* Si: the Si(001) surface with 1 Ge and 3 H added, structure ccb383: PBEsol total energy change from the initial state 0.64 eV